Sc2GeS(1 0 0) surface [No. 141] / r2SCAN / work function φ 4.02 eV
Zr7Pt10(1 1 2) surface [No. 64] / r2SCAN / γ_surf 1.94 J/m2
TiCuIn [No. 63] / r2SCAN / elongation of the equilibrium crystal shape 1.1 / Wulff shape flatness 1.11 / weighted surface energy γ̄ (Wulff shape) 1.33 J/m2 / formation energy E_f of 5 nm NPs 0.008 eV/atom / sphericity (Wulff construction) 0.92
ScSi3 [Cmcm] / r2SCAN / lowest antisite pair formation energy 2.77 eV
Ca3GeH2 [No. 63] / r2SCAN / volume 20.4 Å³/atom
MgCdSn2As4 [No. 82] / a search for surface states (r²SCAN+rVV10) (remark: may differ on a face or cut of like energy) / semilocal-DFT surface bandgap 0.55 eV
pyrochlore praseodymium zirconate / r2SCAN / bulk elastic modulus 174 GPa
Ga2TeSe2 [I41md], start: r²SCAN / G0W0 from r²SCAN / minimum over k of Ec(k) − Ev(k) in r2SCAN-based G0W0 3.12 eV / r2SCAN-based G0W0 direct–fundamental gap difference 0.14 eV
Cu2P7 [No. 12], Ti-for-P substitution / the study of a defect in HSE06 (with r²SCAN's lattice and size correction) / acceptor transition level of the defect above the valence band maximum (HSE06) 0.84 eV / HSE06 energy separation between the deepest defect level and the nearest band edge 0.52 eV
ilmenite-type lithium tantalate / derived from HSE06, and from the study of self-trapping (r²SCAN, with the carrier's self-interaction removed), with any spin-orbit correction / calculated energy gap, corrected for any spin-orbit coupling, minus the depth of the self-trapped electron state below the CBM 3.82 eV
Be2SnGeP4 [I-4], Hg on Ge's site / the study of a defect (r²SCAN, against HSE06's band edges) / energy of formation of the defect with the Fermi energy at the gap centre, in the growth limit that favours it 1.87 eV / defect formation energy at mid-gap on the lowest-energy site under the most favorable growth conditions 1.87 eV
IrCuGa2 [No. 67] / r2SCAN / rigidity modulus 79 GPa / Young's modulus E 207 GPa